Within WC, In3Sc4N7 (R-3m, #166) is found to have a calculated max. energy gap near E_F of 0.485 eV and a calculated energy gap between occupied and unoccupied states of 0.485 eV.